amorphous In-Zn-O with In:Zn = 1:3, Zn atom (bonded to 4 O; 3.99 Å from the defect) at an O vacancy holding two H (charge 0; as two H on metals; the missing O was bonded to 1 In and 3 Zn; nearest metals Zn at 2.1 Å, Zn at 2.1 Å, Zn at 2.3 Å, In at 2.3 Å and Zn at 3.2 Å) by r2SCAN (remark: such values missed their lab check; a learned potential made the glass) -> electric quadrupole interaction constant C_Q(⁶⁷Zn) -16.9 MHz, asymmetry parameter of the nuclear quadrupole interaction 0.78
carbon in Fd-3m, vacancy–B complex (V_C–B_C), charge 0, spin 1/2, about Cs symmetry, nucleus: C with 3 C at 1.50 to 1.51 Å, 2.67 Å from the atom with the most spin by PBEsol on HSE06 geometries (remark: may be spin-contaminated) -> ¹³C Fermi contact term a -8.82 MHz, b(¹³C) (where A∥ = a + 2b) -5.84 MHz, local spin population from Voronoi analysis -0.055 electrons
cyclo[CH(CH2CH3)CH2CH2CH2CH2] ring on Ni-terminated Ni2Si(100), δ phase, axes ordered b < a < c by detailed balance with unit sticking on rev-vdW-DF2 (remark: this method missed its lab check on binding energies) -> log10 of the desorption rate constant in s⁻¹ at 200 °C 7.7, log10 of the desorption rate constant in s⁻¹ at 300 °C 9.3, log10 of the desorption rate constant in s⁻¹ at 400 °C 10.4
amorphous In-Ga-Zn-O (In:Ga:Zn = 2:1:1), O atom (bonded to 2 In and 1 Zn; 2.55 Å from the defect) at an O vacancy (charge 0; the missing O was bonded to 3 In and 1 Zn; nearest metals Zn at 1.7 Å, In at 2.1 Å, In at 2.1 Å, In at 2.6 Å and In at 3.5 Å) by HSE06 on r2SCAN geometries (remark: such values missed their lab check; a learned potential made the glass) -> C_Q(¹⁷O) 5.17 MHz
Ti vacancy in a stack of amorphous HfO2 and amorphous SiO2 between TiN(001) electrodes with 1.7 more O per nm², in the electrode's outer plane at interface 1 (with the amorphous HfO2), at a site bonded to 5 N + 1 O, 8.6×10¹³ per cm² by LAK (remark: one site in one model; not checked against measurements) -> formation energy at the electrode's Fermi level (against hcp Ti) 3.22 eV
gaseous Ru(guan)2, guan: N,N'-diisopropyl-2-dimethylamidoguanidinato by ωB97M-V//PBE0-D3(BJ) -> EBS − ET (broken-symmetry singlet vs triplet) 55.7 kJ mol⁻¹
Ga2O3 in the amorphous phase, Ga atom (neighbours O at 1.85, 1.88, 1.90 and 1.96 Å; nearest metal Ga at 2.99 Å; 3.76 Å from the defect) at an O vacancy (charge +1; the missing O was bonded to 3 Ga; nearest metals Ga at 1.7 Å, Ga at 1.7 Å, Ga at 1.8 Å, Ga at 3.7 Å and Ga at 3.7 Å) by HSE06 on r2SCAN geometries (remark: not checked against measurements; a learned potential made the glass; this method's Ga and In couplings were 30 to 70% too small in two measured radicals; the isotropic part lacks core polarization; this form is never the stable one in HSE06) -> Ga-69 isotropic HFCC 101 MHz, smallest-magnitude ⁶⁹Ga A-tensor principal value 97.0 MHz, intermediate-magnitude ⁶⁹Ga A-tensor principal component 97.0 MHz, ⁶⁹Ga hyperfine principal value (largest in magnitude) 109 MHz
antipolar orthorhombic (Pbca) ZrO2 with Al on 6.25% of the cation sites and compensating vacancies on 1.56% of the O sites, clamped to the polar phase's (111) plane at -3% biaxial strain, in its own lowest orientation, one quasi-random Zr30Al2O63 cell by r2SCAN (remark: not checked against measurements) -> short lattice constant of the pseudocubic cell 5.005 Å, second-longest pseudocubic lattice parameter 5.053 Å, longest cell edge in the pseudocubic setting 5.185 Å
N vacancy near the interface of Si3N4 on the polar faces of Al0.25Ga0.75N, 4.0 Å deep in a-Si3N4 on N-face Al0.25Ga0.75N (000-1), interface 2, 3 Si neighbours, Fermi level at the Al0.25Ga0.75N valence-band maximum, chemical potential from the N2 molecule by HSE06 (remark: one site in one model; not checked against measurements) -> defect formation energy E_f for q = +2 -2.53 eV, defect formation energy E_f for q = +1 -1.08 eV, defect formation energy E_f for q = 0 2.85 eV
clean MgO(100), surface Mg atom (bonded to 5 O, and to Cl of the adsorbate; 0.1 Å above the adsorbate-free surface's top heavy atom; one of 2 alike) beside intact adsorbed SiH2Cl2, coverage = 0.71/nm2 by HSE06 ΔSCF on r2SCAN+rVV10 geometries (remark: its lab check passed, but had no case like this; its calibration, in a metal, may not carry over; a bond of the surface opens) -> BE(Mg 2p3/2) relative to E_vac of the surface prior to adsorption (single-line experimental calibration) 53.91 eV
the reaction CH3OH* + F* → CH3O* + HF* on Rh(111) by RPBE//rev-vdW-DF2 (remark: a lower minimum lies just before the saddle) -> activation barrier with respect to the separately adsorbed reactants 0.07 eV
LiNbO3-type lithium tantalate, Mo substitutional on Li by HSE06 (remark: a further charge may be stable) -> upper limit of the stable charge-state range 5 e, q_min (lowest stable charge state) -1 e
rutile tin dioxide in P42/mnm, Ir substitutional on Sn by HSE06 -> upper limit of the stable charge-state range 2 e, q_min (lowest stable charge state) 0.00 e
amorphous In-Ga-Zn oxide (In:Ga:Zn = 3:1:2), O atom (bonded to 1 In and 2 Ga; 2.07 Å from the defect) at interstitial H (charge +1; as a hydroxyl; nearest metals In at 2.6 Å, In at 2.7 Å, Ga at 2.9 Å, In at 3.0 Å and Ga at 3.1 Å) by HSE06 on r2SCAN geometries (remark: such values missed their lab check; a learned potential made the glass) -> C_Q(¹⁷O) 4.50 MHz
Mo(110) with an ordered (2×1) O adlayer in triply coordinated sites at θ = 1/2, reaction Ti(NMe2)4 → Ti(NMe2)3* + NMe2* (dissociative adsorption), in-plane supercell area 1.12 nm² by r2SCAN+rVV10 (remark: not checked against measurements) -> reactant adsorption energy (negative if bound) -2.24 eV, reaction energy with the separated reactants as the zero of energy, to the product -2.62 eV, reaction energy relative to the separated reactants, product at the best site found -3.47 eV
monoclinic (P21/c) Hf0.5Zr0.5O2 with Al on 6.25% of the cation sites and Ta on 6.25% of the cation sites, stress-free, one quasi-random Hf14Zr14Al2Ta2O64 cell by r2SCAN+rVV10 (remark: not checked against measurements) -> short lattice constant of the pseudocubic cell 5.086 Å, second-longest pseudocubic lattice parameter 5.142 Å, longest cell edge in the pseudocubic setting 5.289 Å
Sn2Cu2Y in P4/nmm, r²SCAN geometry by r2SCAN + Boltzmann transport with a constant mean free path (remark: this method missed its lab check; the bands' parts of the mean Hall coefficient nearly cancel, so unequal scattering could change even its sign) -> normal Hall coefficient at 295 K (low field along a, negative for n-type conduction) 1.59 ×10⁻¹⁰ m³/C, weak-field ordinary Hall constant at 295 K for a c-axis field (positive if hole-like) 2.75 ×10⁻¹⁰ m³/C, orientation-averaged normal Hall coefficient at 295 K (low field, negative for n-type conduction) 1.98 ×10⁻¹⁰ m³/C
rhodium aluminide in Pm-3m, suspended (110)-oriented film, 2.95 nm in thickness,, thickness of 14 atomic planes by r2SCAN (remark: this method missed its lab check on elements' work functions) -> work function 4.94 eV
SiN(CH3)2* + H* → HN(CH3)2* + Si* on the mixed nickel–silicon-terminated (111) surface of NiSi by rev-vdW-DF2 (remark: this method missed its lab check; the saddle is only one stage's, and another may be higher; a much lower path may exist; DFT didn't follow the whole path) -> activation barrier with respect to the separately adsorbed reactants 1.85 eV
gas-phase ion-pair formation e⁻ + Ru(dmbd) → Ru⁻ + dmbd⁺ + e⁻, dmbd: 2,3-dimethylbutadiene by B2GP-PLYP-D3(BJ)//ωB97X-D3(BJ) (remark: not checked against measurements; an atom's spin-orbit lowering may be too small) -> minimum energy thermochemically required for the reaction at 0 K 10.27 eV
the gas-phase dissociative electron attachment e⁻ + AsOI2 → AsOI⁻ + I by B2GP-PLYP-D3(BJ)//ωB97X-D3(BJ) (remark: not checked against measurements) -> minimum energy thermochemically required for the reaction at 0 K -1.59 eV
trinickel aluminide in Pm-3m, bound O–vacancy pair, with the vacancy on the Al site,, O adjacent to 4 Ni and 1 Al by RPBE on rescaled r2SCAN geometries (remark: not checked against measurements; run without spin, though r2SCAN would give the crystal moments) -> Eb of interstitial O to the vacancy (no ZPE, Eb > 0 for attraction) 1.04 eV, energy released when the vacancy captures an interstitial O atom (positive if exothermic, with r²SCAN zero-point correction) 1.04 eV
monoclinic zirconia in P21/c, Ga substitutional on Zr, charge -1, atom: O with 3 Zr at 2.07 to 2.13 Å, 2.7 Å from the defect by r2SCAN ΔSCF (remark: such values missed their lab check) -> oxygen 1s core-electron binding energy minus its value at the same site in the defect-free lattice -0.74 eV, ΔEB(O 1s) relative to the perfect-crystal O site average -0.52 eV, O 1s BE shift due to initial-state effects, relative to the same lattice site in the pristine bulk -0.75 eV, final-state relaxation contribution to the O 1s BE shift from the perfect-lattice value at the same site 0.01 eV
otherwise H-covered Si(110), reaction Ge2H6(g) → GeH3* + GeH3* (dissociative adsorption; GeH3 goes to the Si atom and GeH3 to the Ge atom) at two bonded surface atoms (bare Si and bare Ge), 1.25 nm² cell by r2SCAN+rVV10 -> transition-state interatomic distance of the Ge–Si bond made in the reaction 2.61 Å, TS distance between the two Ge atoms that become bonded 2.74 Å, R(Ge-Ge) in the transition-state geometry, bond broken 2.57 Å, lower bound on the size of the imaginary frequency along the reaction coordinate at the TS 112 cm⁻¹